Simulation summary

GGA-PBEsol run on RbIrPoO6 in P312, no. 149, neutral Po_i, 27-atom cell, μ_i = μ_i(pure element) finished: defect formation energy = 1.16 eV
GGA-PBEsol run on PbSn2S3 in P-3m1, (11-20) surface, 6.1 Å film finished: mean distance to the nearest neighbour = 2.703 Å, distance between the film's outermost nuclei = 3.945 Å, shortest distance between two atoms = 2.615 Å
r²SCAN run on MoIr2Rh in Cmcm, no. 63, Cu_Rh, on 1 of 8 sublattice sites finished: substitution energy = 1.06 eV
r²SCAN run on Sc2BiO2 in I4/mmm, no. 139, P_Bi, on 1 of 5 sublattice sites finished: lattice constant a = 3.669 Å, lattice constant c = 12.64 Å, mean distance from the doped site to its 20 nearest neighbours = 3.683 Å, change in volume per atom = -0.599 %